Formula, Case, Theory, Average Sr–OH₂ bond length [Å], Mean count of donated hydrogen bonds to outer-sphere water, Mean number of H-bonds accepted by the solute from the outer waters
aqueous species Sr(H2O)9²⁺, "tricapped trigonal prismatic, singlet", B3LYP-D4/C-PCM with 12 explicit outer waters, 2.718, 15.5, 7